Computed values

Compound, Symmetry, Theory, Remark, "E_mix (ref. HfN and ZrN, both Fm3̄m) [meV per atom]"
tetragonal HfZrN₂, P4/mmm, LDA (VWN), doubtful: it includes the strain energy of another functional's geometry, 1.096